1. tetragonal Ba2Ag3Ge5 (No. 115): a learned potential, Reuss's bound at 300 K, on a structure that the potential relaxed and DFT didn't K_R (300 K, MLIP) 60 GPa